Computed values

Crystal & Space group & Theory & Formation enthalpy [eV per atom] \\
\hline
La2MgRu2 & C2/c & DFT-r2SCAN & -0.22 \\